Simulation summary

r2SCAN gives a film with its surfaces parallel to the (11-20) planes of FrLuS<sub>2</sub> (thickness ≈ 8 Å, indices referred to the ordered cell) a valence band maximum below the vacuum level of 4.35 eV. r2SCAN gives neutral hydrogen in an interstitial position (H<sub>i</sub>) in La<sub>4</sub>Ge<sub>3</sub> in I-43d (28-atom supercell, La-rich conditions) a formation energy of -0.17 eV. r2SCAN predicts that a neutral zinc vacancy (V<sub>Zn</sub>) in HfRh<sub>2</sub>Zn in Fm-3m (32-site supercell) has a density of states within about 0.4 eV of the Fermi energy of 0.227 states/eV per atom. MACE-MPA-0 (machine-learned potential) predicts that Ca<sub>6</sub>Sn<sub>2</sub>O in P-3m1 has a compression modulus of 39 GPa. r2SCAN predicts that WCr<sub>2</sub> (10-10) in P6<sub>3</sub>/mmc (4.1 Å thick film) has a WF of 4.65 eV. rev-vdW-DF2 gives Ta<sub>5</sub>Ru (110) in P4/mmm (6.8 Å thick film) (remark: doubtful: it includes the strain energy of another functional's geometry) a surface energy γ of 2.95 J m-2. PBEsol predicts that silicon-site antimony (Sb<sub>Si</sub>) in SrCaSiO<sub>4</sub> (calcium strontium orthosilicate) in P2<sub>1</sub>/m (1 out of 4) has a total magnetization of the cell of 1 μ_B and a maximum spin magnetic moment on a single atom of 0.214 μ_B. HSE06 gives Bi<sub>2</sub>InS<sub>4</sub>I (010) in C2/m (5.9 Å thick film) a computed bandgap of 1.99 eV. TPSS gives ZrRh<sub>6</sub>Ge<sub>4</sub> in P-6m2 a density of states within about 0.4 eV of the Fermi energy of 0.478 states/eV per atom. HISS predicts that Mg<sub>6</sub>RhAg in C2/m has a density of states within about 0.4 eV of the Fermi energy of 0.270 states/eV per atom. HSE06 predicts that chlorine-site iodine (I<sub>Cl</sub>) in Sr<sub>2</sub>CN<sub>2</sub>ClBr in Cm (1 out of 6) has a lattice parameter a of 9.835 Å, a lattice parameter b of 4.328 Å, a c lattice constant of 7.556 Å, an average distance from the impurity site to the 14 nearest atoms of 3.573 Å and a change in average atomic volume of 1.954 %. LDA predicts that the (0001) surface of Cu4Al in P-3m1 (20.3 Å film) (remark: doubtful: it includes the strain energy of another functional's geometry) has a surface energy γ of 1.78 J m-2. PBEsol predicts that a neutral tungsten-on-chromium antisite (W<sub>Cr</sub>) in WCr<sub>2</sub>BiO<sub>8</sub> in Cmmm (vs. pure elements, 24 atoms/cell) has a formation energy of -0.36 eV. WC gives CaSnF<sub>6</sub> (001) in Fm-3m (8.4 Å thick film) a computed minimum direct energy gap of 5.148 eV. HSE06 predicts that CoCu<sub>2</sub> in P-6m2 (remark: doubtful: it includes the strain energy of another functional's geometry) has a formation energy from the elements of 0.04 eV per atom. PBEsol gives CoNiGe in P-62m a density of states within about 0.2 eV of the Fermi energy of 1.048 states/eV per atom. PBEsol gives Ta<sub>4</sub>N<sub>5</sub> in I4/m an atomic volume of 11.0 Å^3/atom. r2SCAN gives Ti<sub>2</sub>MoCu (110) in P4/mmm (4.5 Å thick film) a density of states within about 0.2 eV of the Fermi energy of 0.928 states/eV per atom. r2SCAN predicts that aluminum-site lead (Pb<sub>Al</sub>) in LaYAl<sub>2</sub> in P4/mmm (1 out of 16) has a substitutional energy of -0.22 eV. vdW-DF3-opt2 predicts that the (010) surface of NbP2 in C2/m (9.7 Å film) (remark: doubtful: it includes the strain energy of another functional's geometry) has a surface energy γ of 2.12 J m-2. HSE06 predicts that sulfur-site arsenic (As<sub>S</sub>) (site 1 of 2) in KIrS<sub>2</sub> in R3m (1 out of 14) (remark: doubtful: it includes the strain energy of another functional's geometry) has a substitutional energy of 1.80 eV. r²SCAN+rVV10 predicts that Zn substituting for Au in Lu2Au2In in P4/mbm (1 in 12) has a substitutional energy of 1.01 eV. r2SCAN predicts that a neutral Ag-on-Pd antisite in ZrPdAg in P63/mmc (36-atom cell) (remark: doubtful: the cell's symmetry or starting geometry may have kept it from a lower structure) has an average displacement of first-nearest-neighbor atoms away from the defect site of 0.023 Å and a maximum host-atom displacement of 0.112 Å. LDA gives selenium-site iodine (I<sub>Se</sub>) in Cu<sub>2</sub>HgGeS<sub>3</sub>Se in Cm (1 out of 4) (remark: doubtful: it includes the strain energy of another functional's geometry) a substitutional energy of 0.70 eV.